When Sc₂InAlO₆ in R3 (ordered, space group R3, 77% unlike pairs) is calculated with SCAN (remark: doubtful: it includes the strain energy of another functional's geometry), the energy per atom referenced to the R3-ordered phase with 54% unlike pairs is 7.099 meV atom⁻¹.